Calculated properties

1. P63/mmc C(0001) on Fm-3m TbN(100): r²SCAN+rVV10 with HSE06 band edges (remark: this method failed a lab check: a barrier's change between two metals on one substrate; 4f levels left out) electron barrier height 0.459 eV, hole barrier height 0.270 eV
2. MoSi₂ (110)–1L-PtS₂ interface: r²SCAN+rVV10 with HSE06 band edges (remark: this method failed a lab check: a barrier's change between two contacts, against spectra) electron barrier height 1.03 eV, hole barrier height 1.62 eV
3. Be (0001) [P6₃/mmc] contact to SrZrO₃ (101) [Pnma], lattice match 2: r²SCAN+rVV10 with HSE06 band edges (remark: this method failed a lab check: a barrier's change between two metals on one substrate) electron barrier height 1.82 eV, hole barrier height 3.48 eV
4. InGaAs₂ (001)/VSi₂ interface: r²SCAN with HSE06 band edges (remark: this method failed a lab check: a barrier's change between two contacts on one III–V crystal; this method failed a lab check: a barrier's change between two nitrides or other such compounds on Si or Ge) electron barrier height -0.0366 eV, hole barrier height 0.555 eV
5. Ag (110) [Fm3̄m] contact to CuGaTe₂ (110) [I4̄2d]: r²SCAN+rVV10 with HSE06 band edges (remark: this method failed a lab check: a barrier's change between two metals on one substrate) electron barrier height 0.757 eV, hole barrier height 0.443 eV
6. a-Ca₀.₈Hf₀.₂O₁.₂/GaN interface: r²SCAN with hybrid band edges (remark: a learned potential made the glass; this method failed a lab check: barrier for electrons) CBO (Ca₀.₈Hf₀.₂O₁.₂ relative to GaN) 1.35 eV
7. TiRu (100) [Pm3̄m] contact to FeF₂ (110) [P4₂/mnm]: r²SCAN+rVV10 with HSE06 band edges (remark: this method failed a lab check: a barrier's change between two metals on one substrate) electron barrier height 2.06 eV, hole barrier height 1.65 eV
8. Zr5Si3 on ZnTe(110): r²SCAN with HSE06 band edges (remark: this method failed a lab check: a barrier's change between two contacts on one III–V crystal; this method failed a lab check: a barrier's change between two nitrides or other such compounds on Si or Ge) electron barrier height 0.905 eV, hole barrier height 1.05 eV
9. P-3m1 TiSe2(0001) on Fm-3m AgCl(110), fit 2: r²SCAN+rVV10 with HSE06 band edges (remark: this method failed a lab check: a barrier's change between two metals on one substrate) electron barrier height 1.59 eV, hole barrier height 0.773 eV
10. HfN (100) [Fm3̄m] contact to HfSiO₄ (110) [I4₁/amd]: r²SCAN+rVV10 with HSE06 band edges (remark: this method failed a lab check: a barrier's change between two metals on one substrate) electron barrier height 1.25 eV, hole barrier height 6.04 eV
11. Nb₄AlC₃ (0001) [P6₃/mmc] contact to GaAsO₄ (0001) [P3₁21]: r²SCAN+rVV10 with HSE06 band edges (remark: this method failed a lab check: a barrier's change between two metals on one substrate) electron barrier height 0.582 eV, hole barrier height 4.73 eV
12. MoSi₂ (001) [I4/mmm] contact to Ba₅Sb₄ (001) [Cmce]: r²SCAN+rVV10 with HSE06 band edges (remark: this method failed a lab check: a barrier's change between two metals on one substrate) electron barrier height 0.482 eV, hole barrier height 0.232 eV
13. IrO₂ (100) [P4₂/mnm] contact to CdSe (110) [F4̄3m]: r²SCAN+rVV10 with HSE06 band edges (remark: this method failed a lab check: a barrier's change between two metals on one substrate) electron barrier height 0.180 eV, hole barrier height 1.21 eV
14. Zn (101̄0)–1L-WSSe (S side down) interface: r²SCAN+rVV10 with HSE06 band edges (remark: this method failed a lab check: a barrier's change between two contacts, against spectra) electron barrier height 0.499 eV, hole barrier height 1.43 eV
15. MnAl (001) [P4/mmm] contact to MgMoN₂ (101̄2) [P6₃/mmc]: r²SCAN+rVV10 with HSE06 band edges (remark: this method failed a lab check: a barrier's change between two metals on one substrate) electron barrier height 1.12 eV, hole barrier height 0.157 eV
16. Ni₃Si (100) [Pm3̄m] contact to MgNb₂O₆ (110) [Pbcn], lattice match 4: r²SCAN+rVV10 with HSE06 band edges (remark: this method failed a lab check: a barrier's change between two metals on one substrate) electron barrier height 1.68 eV, hole barrier height 3.50 eV